DFT results

[r2SCAN+rVV10] I4/m Hf5Te4(100) on F-43m TaRuSb(110): shortest distance across = 2.64 Å, interface dipole = -0.913 eV
[r2SCAN+rVV10] 1T-PtTe₂(0001)/fergusonite NdNbO₄(010) (remark: this method failed a lab check: work of separation): work of separation = 0.408 J/m²
[HSE06+SOC] GaP/AlP₀.₅As₀.₅ heterostructure on GaP(001): electron barrier from the first layer into the second = -0.565 eV, hole barrier from the first layer into the second = 0.199 eV, computed first layer's gap = 2.22 eV, computed second layer's gap = 1.85 eV
[r2SCAN+rVV10] fcc Ag(110)/tetragonal ZnGeAs₂(101), fit 2: shortest distance across = 2.54 Å, interface dipole = -0.418 eV
[r2SCAN+rVV10 with HSE06 band edges] 1L-AlOCl/1L-WSTe (remark: this method failed a lab check: barrier for holes): hole barrier from the lower sheet into the upper = 4.34 eV
[r2SCAN+rVV10 with HSE06 band edges] InSe monolayer on a Ru(101̄1) electrode (remark: the sheet didn't stay whole; this method failed a lab check: a barrier's change between two contacts, against spectra): electron barrier = 1.02 eV, hole barrier = 1.39 eV
[r2SCAN+rVV10] Pb(001) on Sn-ended Zr2SnC(0001) (211 MAX structure): work of separation = 1.26 J/m², work of adhesion (at most twice the metal's surface energy) = 0.933 J/m², contact angle = 0 degrees, spacing = 2.75 Å
[r2SCAN+rVV10] Cmce Bi2TeO6(110) on R-3m RbErO2(10-11): work of separation = 0.966 J/m², shortest distance across = 2.19 Å, interface dipole = 2.06 eV
[r2SCAN+rVV10] Ba1 S3 Sn1 (112) surface (#62): surface energy = 0.57 J/m²
[r2SCAN+rVV10] cubic GaP(100)/tetragonal Bi₂OS₂(001): work of separation = 1.13 J/m², shortest distance across = 2.15 Å, interface dipole = 1.41 eV
[r2SCAN+rVV10] monoclinic MnPS₃(001)/rhombohedral CaPtF₆(011̄2): work of separation = 0.245 J/m², shortest distance across = 2.95 Å, interface dipole = -0.0464 eV
[r2SCAN+rVV10] cubic SrTl(100)/cubic TiN(100): work of separation = 0.992 J/m², shortest distance across = 2.45 Å, contact potential = 1.12 eV